[Boltzmann equation in r²SCAN+U+rVV10] TiGeO₃ (#148): share of the lattice thermal conductivity that is tunnelling between modes at 300 K by the Boltzmann equation in r2SCAN+U = 3.32 %, mean width of the phonons, as a share of their frequency, at 300 K by the Boltzmann equation in r2SCAN+U = 3.27 %, mean lattice thermal conductivity in r2SCAN+U with dispersion forces at 300 K = 11.9 W/(m K)
[Boltzmann equation in r²SCAN+U] langasite NbFe₃Ba₃Si₂O₁₄: share of the lattice thermal conductivity that is tunnelling between modes at 300 K by the Boltzmann equation in r2SCAN+U = 22.93 %, mean width of the phonons, as a share of their frequency, at 300 K by the Boltzmann equation in r2SCAN+U = 3.18 %